First-principles data

Nb4Rh5Ga in Pmmm by r²SCAN → width of the energy range where the principal components of Re ε differ in sign 0.00 eV, mean ε2 over 800–2500 nm (interband only, no Drude term) 45
CrPd2Pt in P4/mmm by r²SCAN → width of the energy range where the principal components of Re ε differ in sign 0.00 eV, mean ε2 over 800–2500 nm (interband only, no Drude term) 50
FeRhAl2 in I4/mmm by r²SCAN → width of the energy range where the principal components of Re ε differ in sign 0.00 eV, mean ε2 over 800–2500 nm (interband only, no Drude term) 28
CaPd₂Sb in R3̄m by r²SCAN → width of the energy range where the principal components of Re ε differ in sign 0.32 eV, mean ε2 over 800–2500 nm (interband only, no Drude term) 11